Calculated properties

When the TS of the ligand exchange ReCl5(g) + Si2H6(g) → ReHCl4(g) + SiH3SiH2Cl(g) (along the triplet reaction coordinate) is calculated with ωB97X-D3(BJ), the magnitude of the imaginary frequency is 136 cm-1, the Re-Si distance (additional bond between the two reactants) is 3.03 Å, the Re-Si Mayer bond order (additional bond between the two reactants) is 0.21, the Cl-Si distance (additional bond between the two reactants) is 2.89 Å, the Cl-Si Mayer bond order (additional bond between the two reactants) is 0.16 and the total Hirshfeld charge on the first reactant's atoms is -0.06 e.
When the reaction NH* + O* → OH* + N* on Mo(110) is calculated with r2SCAN+rVV10//rev-vdW-DF2 (remark: the same calculation in rev-vdW-DF2 missed its lab check), the activation barrier from the separately adsorbed reactants is 1.66 eV.
We ran r2SCAN+rVV10 on the reaction Ga(NMe2)2* + F* + HNMe2(g) → Ga(NMe2)3* + HF(g) at a top Ga atom (originally bonded to 5 F) on (01-12) GaF3 at the fivefold site (2.01 nm² slab cell) (remark: not checked against measurements; a state may be metastable) and found that its reaction energy of the ligand's uptake is 0.27 eV.
We ran ωB97X-D3(BJ) on gaseous hmds⁺ (singlet, rearranged, cation of: bis(trimethylsilyl)aminyl radical) and found that its least positive Hirshfeld charge on one Si atom is 0.44 e, its most positive Hirshfeld charge on one Si atom is 0.64 e and its Hirshfeld charge on the N atom is -0.30 e.